Calculated properties

compound & symmetry & case & theory & intraband plasma frequency [eV] \\
\hline
PdPo2 & P-3m1 & wavelength: 633, thickness: 10 & PBE, from the optical spectrum & 5.57 \\
CuGePZr & P4/nmm & wavelength: 633, thickness: 10 & r2SCAN, from the optical spectrum & 2.96 \\